Calculated properties

RPBE//r2SCAN+rVV10 run on α-cristobalite SiO2(101) with 4.9 single silanols per nm², reaction O-V(NMe2)3* + H2O → O-V(NMe2)2(OH)* + HNMe2 (co-reactant's ligand exchange; following O-H* + V(NMe2)4 → O-V(NMe2)3* + HNMe2; the grafted V is bonded to one O of the surface), 1.63 nm² cell (remark: r2SCAN+rVV10 missed its lab check on barriers; the reference surface isn't in its lowest form; the reference surface relaxed to a lower form) finished: activation barrier (from the adsorbed state) = 0.46 eV, transition-state energy (relative to the separated reactants) = 0.39 eV, reverse barrier (from the adsorbed products) = 0.56 eV, overall barrier (largest rise from any state to a later one, desorption included) = 0.46 eV
r2SCAN+rVV10 on rev-vdW-DF2 geometries run on bare tetragonal SrTiO3(001), SrO-ended, ordered monolayer of the carboxylic acid C11H5F17O2 (R-COOH → RCOO* + H*, R = 1H,1H,2H,2H-perfluorodecyl, H* on a surface anion) (remark: this kind of calculation missed its lab check) finished: packing density with the lowest energy per molecule (out of 1.65, 2.2 and 3.3) = 1.65 molecules/nm²
r2SCAN run on amorphous In-Ga-Zn-O (In:Ga:Zn = 3:1:1), In atom (bonded to 5 O and 1 H; to 5 O without the defect; 2.00 Å from the defect) at an O vacancy with one H 3.9 Å away (charge -1; as H on metal; the missing O was bonded to 2 In and 1 Zn; the metals nearest to the vacant site are Ga at 1.1 Å, Zn at 1.8 Å, Zn at 2.0 Å, In at 3.3 Å and Zn at 3.4 Å) (remark: not checked against measurements; a learned potential made the glass; it may ionize in a larger cell; metals trap two of the electrons, and in HSE06 such forms are almost never as stable as charge +1; without the cell's charged background, about 0.2 eV higher per unit of positive charge; with the core hole its sign may differ) finished: initial-state In 1s binding-energy shift (relative to its element's mean in the defect-free film) = 0.10 eV, initial-state In 1s binding-energy shift (relative to the same atom without the defect) = 0.48 eV
rev-vdW-DF2 run on cyclo[CH2CH2CH2CH2CH2CH2]* → cyclo[CH2CH2CH2CH2CH2CH]* + H* step on C54-TiSi2(131) (Si/Ti termination, axes a < b < c) (remark: this method missed its lab check) finished: activation barrier from the adsorbed reactant = 0.91 eV, energy of the transition state relative to the gas-phase reactant = 0.09 eV